Computed values

According to ωB97M-V/SMD//B3LYP-D4, the second intermediate in the aqueous cleavage of the Si-N bond of Si(NHSiH3)2(NH2)-NHSiH3 (a cluster model of silicon nitride) by HF with HCl (3 further explicit waters, etchant at 1 mol/L, its parts already together, associative path; at this point: adduct) has a Wiberg bond order (WBO) of the silicon–nitrogen bond to the leaving group of 0.81, a central Si atomic charge (IAO) of 1.76 e, a charge of the departing N atom in the intrinsic atomic orbital basis of -1.17 e and a Wiberg bond order of the new Si–F bond of 0.45.
At the ωB97M-V/SMD//B3LYP-D4 level, the third intermediate in the aqueous cleavage of the Si-N bond of Si(NH2)2-NH in the ring Si(NH2)2NH(SiH2NH)3 (a cluster model of silicon nitride) by water (helped by H3PO4) (3 further explicit waters, etchant at 1 mol/L, associative path; at this point: adduct) shows a Wiberg bond order (WBO) of the silicon–nitrogen bond to the leaving group of 0.67, a central Si atomic charge (IAO) of 1.70 e and a charge of the departing N atom in the intrinsic atomic orbital basis of -1.17 e.
At the ωB97M-V/SMD//B3LYP-D4 level, the first transition state in water for Si-N bond scission in the SiN cluster model Si(NHSiH₃)₂(NH₂)-NHSiH₃ by HF in combination with H₃PO₄ (3 further explicit waters, etchant at 1 mol/L, its parts already together, associative path; at this point: Si-F forms and H transfer) shows a Wiberg bond order (WBO) of the silicon–nitrogen bond to the leaving group of 0.78, a central Si atomic charge (IAO) of 1.75 e, a charge of the departing N atom in the intrinsic atomic orbital basis of -1.15 e and a forming-bond Si–F Wiberg index of 0.07.
At the ωB97M-V/SMD//B3LYP-D4 level, the second reaction intermediate for Si–N bond cleavage by H₃PO₄ in the silicon nitride cluster model SiF₃-NHSi(NH₂)₃ in aqueous solution (3 further explicit waters, etchant at 1 mol/L, associative path; at this point: adduct) shows a Wiberg bond order (WBO) of the silicon–nitrogen bond to the leaving group of 0.43, a central Si atomic charge (IAO) of 2.02 e, a charge of the departing N atom in the intrinsic atomic orbital basis of -0.97 e and a Wiberg bond order of the new Si–O bond of 0.67.
At the ωB97M-V/SMD//B3LYP-D4 level, the first transition state in the aqueous cleavage of the Si-N bond of SiH(OH)2-NHSiH3 (a cluster model of silicon nitride) by F⁻ with NH4⁺ (3 further explicit waters, etchant at 1 mol/L, its parts already together, associative path; at this point: Si-F forms) shows a Wiberg bond order (WBO) of the silicon–nitrogen bond to the leaving group of 0.73, a central Si atomic charge (IAO) of 1.62 e, a charge of the departing N atom in the intrinsic atomic orbital basis of -1.18 e and a forming-bond Si–F Wiberg index of 0.17.
At the ωB97M-V/SMD//B3LYP-D4 level, the first transition state in the aqueous cleavage of the Si-N bond of Si(OH)2F-NHSiH3 (a cluster model of silicon nitride) by OH⁻ with N(CH3)4⁺ (3 further explicit waters, etchant at 1 mol/L, its parts already together, associative path; at this point: Si-O forms and 2 H transfers) shows a Wiberg bond order (WBO) of the silicon–nitrogen bond to the leaving group of 0.76, a central Si atomic charge (IAO) of 1.88 e, a charge of the departing N atom in the intrinsic atomic orbital basis of -1.20 e and a forming-bond Si–O Wiberg index of 0.23.
At the ωB97M-V/SMD//B3LYP-D4 level, the second intermediate in the aqueous cleavage of the Si-N bond of Si(NH2)2-NH in the ring Si(NH2)2NH(SiH2NH)3 (a cluster model of silicon nitride) by acid hydrolysis with H3O⁺ (3 further explicit waters, etchant at 1 mol/L, associative path; at this point: adduct) shows a Wiberg bond order (WBO) of the silicon–nitrogen bond to the leaving group of 0.70, a central Si atomic charge (IAO) of 1.71 e, a charge of the departing N atom in the intrinsic atomic orbital basis of -1.17 e and a Wiberg bond order of the new Si–O bond of 0.49.
According to ωB97M-V/SMD//B3LYP-D4, the second transition state in the aqueous cleavage of the Si-N bond of Si(SiH3)3-NHSiH3 (a cluster model of silicon-rich nitride) by F⁻ (3 further explicit waters, etchant at 1 mol/L, associative path; at this point: H transfer) has a Wiberg bond order (WBO) of the silicon–nitrogen bond to the leaving group of 0.47, a central Si atomic charge (IAO) of 0.52 e and a charge of the departing N atom in the intrinsic atomic orbital basis of -1.05 e.